Calculated properties

Calculations on Ge-site Bi (BiGe) in cubic Sr$_3$GeO$_5$ in P$\bar{4}$3m, #215 (1/4 substitution) with r²SCAN yield a net magnetic moment of the simulation cell (spin only) of 1 μ_B and a maximum local spin moment of 0.185 μ_B. Calculations on the (001) facet of tetragonal Nb$_2$W in I4/mmm, #139 (slab thickness = 9.7 Å) with HSE (remark: doubtful: it includes the strain energy of another functional's geometry) yield an E$_{surf}$ of 2.68 J/m².